Q: What does r2SCAN+rVV10 give for planar-constrained hexagonal h-AlN with 8.33% of the cations replaced by Ca and 8.33% by Si (pinned to the wurtzite polymorph's (0001) surface mesh, biaxial in-plane strain of +1%, cation disorder from a single Al40Ca4Si4N48 SQS)?
A: The Al effective coordination number is 3.6, the average bond length lav of Al is 1.849 angstrom, the Ca effective coordination number is 4.5, the average bond length lav of Ca is 2.137 angstrom, the Si effective coordination number is 3.9 and the average bond length lav of Si is 1.781 angstrom.

Q: What does r2SCAN+rVV10 give for wurtzite-structure Al0.75Sc0.25N with 12.5% of its cation sites occupied by Y (unstressed, disorder represented by a single Al30Sc12Y6N48 quasirandom cell)?
A: The Al effective coordination number is 3.9, the average bond length lav of Al is 1.912 angstrom, the Y effective coordination number is 4.2, the average bond length lav of Y is 2.220 angstrom, the Sc effective coordination number is 4.0 and the average bond length lav of Sc is 2.092 angstrom.

Q: What does r2SCAN+rVV10 give for polar orthorhombic (Pca21) HfO2 with Al on 12.5% of the cation sites and Nb on 12.5% of the cation sites (stress-free, one quasi-random Hf24Al4Nb4O64 cell)?
A: The Al effective coordination number is 5.4, the average bond length lav of Al is 1.929 angstrom, the Hf effective coordination number is 6.4, the average bond length lav of Hf is 2.110 angstrom, the Nb effective coordination number is 5.9 and the average bond length lav of Nb is 2.011 angstrom.

Task: estimate the r2SCAN+rVV10 result for AlN in the NaCl (B1) structure containing 8.33% boron on the metal sites (unstressed, disorder represented by a single Al44B4N48 quasirandom cell).
Answer: Al effective coordination number 5.7, average bond length lav of Al 2.010 angstrom, B effective coordination number 3.0, average bond length lav of B 1.494 angstrom, N effective coordination number 4.6 and average bond length lav of N 1.889 angstrom

Task: estimate the r2SCAN+rVV10 result for planar-constrained hexagonal h-Al0.67Sc0.33N with 2.08% of the cations replaced by In (unstressed, disorder represented by a single Al31Sc16InN48 quasirandom cell).
Answer: Al effective coordination number 4.6, average bond length lav of Al 1.978 angstrom, Sc effective coordination number 4.8, average bond length lav of Sc 2.111 angstrom, In effective coordination number 4.7 and average bond length lav of In 2.167 angstrom

Task: estimate the r2SCAN+rVV10 result for wurtzite-structure Al0.67Sc0.33N with 8.33% of its cation sites occupied by Y ((0001) film, in-plane biaxial strain +2%, a single quasi-random Al28Sc16Y4N48 configuration).
Answer: Al effective coordination number 3.9, average bond length lav of Al 1.928 angstrom, Sc effective coordination number 4.1, average bond length lav of Sc 2.108 angstrom, Y effective coordination number 4.3 and average bond length lav of Y 2.239 angstrom

Task: estimate the r2SCAN+rVV10 result for cubic zinc-blende AlN with 25% of the cations substituted by Mg and 25% by Zr (unstressed, disorder represented by a single Al24Mg12Zr12N48 quasirandom cell).
Answer: Al effective coordination number 3.9, average bond length lav of Al 1.911 angstrom, Zr effective coordination number 3.9, average bond length lav of Zr 2.062 angstrom, Mg effective coordination number 3.9 and average bond length lav of Mg 2.081 angstrom

Task: estimate the r2SCAN+rVV10 result for antipolar o-ZrO2 (Pbca) with 6.25% Al cation substitution compensated by 1.56% vacancies on the O sublattice (epitaxially strained to the (111) plane of the polar phase at +2% biaxial strain, in its own lowest-energy orientation, single Zr30Al2O63 SQS).
Answer: Al effective coordination number 4.7, average bond length lav of Al 1.914 angstrom, Zr effective coordination number 6.7, average bond length lav of Zr 2.157 angstrom, O effective coordination number 3.3 and average bond length lav of O 2.138 angstrom